Q: What does PBEsol + Landauer transport give for Co at the Σ7 (111) twist grain boundary in fcc Cu (sitting substitutionally on Cu positions, solute excess counted as 2.58 solute atoms per nm²) (remark: the same calculation in r2SCAN missed its lab check on pure metals' clean boundaries; the solute hardly binds there; the solute's site lies off the boundary plane; the solute changed the boundary's structure; the functionals differ widely on the added resistance; what a magnetic solute adds depends strongly on the functional; may not be converged)?
A: The Δγ_GB (specific resistance change from the clean GB) is 0.221 fΩ m², the areal resistance is 0.327 fΩ m², the mean electron reflectance is 26.7 % and the area-normalized Landauer conductance is 0.8168 ×10¹⁵ S/m².